{"compound": "La/Na-substituted SrZrO3 in the perovskite structure (1 Sr-site La and 1 Sr-site Na per 8 f.u.)", "system": "configuration: lowest-energy found, stress: none, space group: Pm, axes: pseudocubic (a ≤ b ≤ c)", "method": "LDA", "remark": "the same calculation in PBEsol on the r2SCAN+rVV10 structure missed its lab check", "optical dielectric constant along the a axis": 4.66, "high-frequency dielectric constant along b": 4.70, "ε∞ along c": 4.69}
{"compound": "perovskite CaTiO3 with 1 Ca replaced by Pb in a supercell of 8 formula units", "system": "σ = 0, Pm, pseudocubic axes sorted a ≤ b ≤ c", "method": "LDA", "remark": "the same calculation in PBEsol on the r2SCAN+rVV10 structure missed its lab check", "optical dielectric constant along the a axis": 6.59, "high-frequency dielectric constant along b": 6.58, "ε∞ along c": 6.53}
{"compound": "Ruddlesden-Popper Sr5Ti4O13 with 4 Sr replaced by Ba per 2 formula units", "system": "lowest arrangement found, stress-free, space group Fmm2, the ideal Ruddlesden-Popper cell's axes a ≤ b", "method": "GGA-PBEsol", "remark": "the same calculation in PBEsol on the r2SCAN+rVV10 structure missed its lab check", "optical dielectric constant along the a axis": 5.86, "high-frequency dielectric constant along b": 5.86, "ε∞ along c": 5.74}
{"compound": "Mg/W-substituted BaTiO3 in the perovskite structure (1 Ti-site Mg and 1 Ti-site W per 8 f.u.)", "system": "most favorable arrangement found, cell and ions relaxed, space group Cm (No. 8), referred to pseudo-cubic axes a ≤ b ≤ c", "method": "LDA", "remark": "the same calculation in PBEsol on the r2SCAN+rVV10 structure missed its lab check", "optical dielectric constant along the a axis": 5.91, "high-frequency dielectric constant along b": 5.91, "ε∞ along c": 5.88}
{"compound": "CaO:Be (rock salt, 4 Be_Ca in 16 f.u.)", "system": "one SQS realization, zero-stress geometry, s.g. P1, a ≤ b ≤ c in pseudocubic notation", "method": "GGA-PBEsol", "remark": "the same calculation in PBEsol on the r2SCAN+rVV10 structure missed its lab check", "optical dielectric constant along the a axis": 3.51, "high-frequency dielectric constant along b": 3.54, "ε∞ along c": 3.50}
{"compound": "TiO2 in the rutile structure with Ti partially replaced by Y and P (1 and 1, respectively, in 16 formula units)", "system": "lowest-energy config. found, stress = 0, SG P1, ideal rutile axes, a ≤ b", "method": "PBEsol on r²SCAN+rVV10 geometries", "remark": "this method missed its lab check; the rutile cell can't hold a distortion that may lower it", "optical dielectric constant along the a axis": 6.25, "high-frequency dielectric constant along b": 6.32, "ε∞ along c": 7.49}
{"compound": "MgO:Zn (rock salt, 2 Zn_Mg in 16 f.u.)", "system": "one quasi-random cell, stress-free, space group Fmmm, pseudocubic axes a ≤ b ≤ c", "method": "PBEsol on r²SCAN+rVV10 geometries", "remark": "this method missed its lab check", "optical dielectric constant along the a axis": 3.36, "high-frequency dielectric constant along b": 3.36, "ε∞ along c": 3.36}
{"compound": "perovskite KTaO3 with 4 Na for K in 8 formula units", "system": "one quasi-random cell, stress-free, space group Pmm2, pseudocubic axes a ≤ b ≤ c", "method": "PBEsol on r²SCAN+rVV10 geometries", "remark": "this method missed its lab check; functionals give different space groups", "optical dielectric constant along the a axis": 5.35, "high-frequency dielectric constant along b": 5.34, "ε∞ along c": 5.35}
{"compound": "perovskite BaTiO3 with 2 K for Ba and 1 O vacancy per 8 formula units", "system": "most favorable arrangement found, cell and ions relaxed, space group Cm (No. 8), referred to pseudo-cubic axes a ≤ b ≤ c", "method": "GGA-PBEsol", "remark": "the same calculation in PBEsol on the r2SCAN+rVV10 structure missed its lab check", "optical dielectric constant along the a axis": 5.88, "high-frequency dielectric constant along b": 5.88, "ε∞ along c": 5.36}
{"compound": "Ruddlesden-Popper Sr5Ti4O13 with 2 Ti replaced by Zr per 2 formula units", "system": "lowest arrangement found, stress-free, space group Cc, the ideal Ruddlesden-Popper cell's axes a ≤ b", "method": "LDA", "remark": "the same calculation in PBEsol on the r2SCAN+rVV10 structure missed its lab check", "optical dielectric constant along the a axis": 5.45, "high-frequency dielectric constant along b": 5.45, "ε∞ along c": 5.33}
{"compound": "SrO:Be (rock salt, 1 Be_Sr in 16 f.u.)", "system": "fully relaxed, R3m, pseudocubic setting, a ≤ b ≤ c", "method": "GGA-PBEsol", "remark": "the same calculation in PBEsol on the r2SCAN+rVV10 structure missed its lab check", "optical dielectric constant along the a axis": 3.79, "high-frequency dielectric constant along b": 3.79, "ε∞ along c": 3.79}
{"compound": "perovskite BaTiO3 with 2 Ca for Ba and 2 Hf for Ti in 8 formula units", "system": "one quasi-random cell, stress-free, space group Cm, pseudocubic axes a ≤ b ≤ c", "method": "LDA", "remark": "the same calculation in PBEsol on the r2SCAN+rVV10 structure missed its lab check", "optical dielectric constant along the a axis": 5.69, "high-frequency dielectric constant along b": 5.69, "ε∞ along c": 5.25}
{"compound": "RP-structured Sr5Zr4O13", "system": "sp. gr. Cmc21, zero external stress, indexed on the ideal Ruddlesden-Popper cell, b ≥ a", "method": "PBEsol on r²SCAN+rVV10 geometries", "remark": "this method missed its lab check", "optical dielectric constant along the a axis": 4.51, "high-frequency dielectric constant along b": 4.51, "ε∞ along c": 4.47}
{"compound": "a (100) superlattice of rutile TiO2 and SnO2", "system": "7 and 1 cation planes in turn, stress-free, space group P2, the ideal rutile cell's axes", "method": "GGA-PBEsol", "remark": "the same calculation in PBEsol on the r2SCAN+rVV10 structure missed its lab check; the rutile cell can't hold a distortion that may lower it", "optical dielectric constant along the a axis": 6.69, "high-frequency dielectric constant along b": 6.84, "ε∞ along c": 8.03}
{"compound": "perovskite phase of NaTaO3", "system": "(111) epilayer with -2% biaxial strain, sp. gr. P21/c, pseudocubic a ≤ b ≤ c", "method": "GGA-PBEsol", "remark": "the same calculation in PBEsol on the r2SCAN+rVV10 structure missed its lab check", "optical dielectric constant along the a axis": 5.26, "high-frequency dielectric constant along b": 5.25, "ε∞ along c": 5.25}
{"compound": "rutile TiO2 with 1 Mg for Ti and 2 Sb for Ti in 16 formula units", "system": "lowest arrangement found, stress-free, space group Cm, the ideal rutile cell's axes a ≤ b", "method": "PBEsol on r²SCAN+rVV10 geometries", "remark": "this method missed its lab check; the rutile cell can't hold a distortion that may lower it; its symmetry isn't settled", "optical dielectric constant along the a axis": 6.47, "high-frequency dielectric constant along b": 6.47, "ε∞ along c": 7.71}
{"compound": "BaTiO3 in the perovskite structure with 2 Sr and 2 Zr substituting for Ba and Ti, respectively, per 8 f.u.", "system": "Cm (No. 8), single SQS cell at zero stress, a ≤ b ≤ c in the pseudocubic setting", "method": "PBEsol on r²SCAN+rVV10 geometries", "remark": "this method missed its lab check", "optical dielectric constant along the a axis": 5.57, "high-frequency dielectric constant along b": 5.57, "ε∞ along c": 5.27}
{"compound": "TiO2 in the rutile structure with Dy on 1 of the Ti sites and F on 1 of the O sites in 16 formula units", "system": "most stable ordering identified (Cm), optimized at zero stress, undistorted rutile axes labeled so that a ≤ b", "method": "PBEsol on r²SCAN+rVV10 geometries", "remark": "this method missed its lab check; the rutile cell can't hold a distortion that may lower it", "optical dielectric constant along the a axis": 6.71, "high-frequency dielectric constant along b": 6.69, "ε∞ along c": 7.94}
{"compound": "BaO:Mg (rock salt, 1 Mg_Ba in 16 f.u.)", "system": "fully relaxed, R3m, pseudocubic setting, a ≤ b ≤ c", "method": "PBEsol on r²SCAN+rVV10 geometries", "remark": "this method missed its lab check", "optical dielectric constant along the a axis": 4.25, "high-frequency dielectric constant along b": 4.25, "ε∞ along c": 4.25}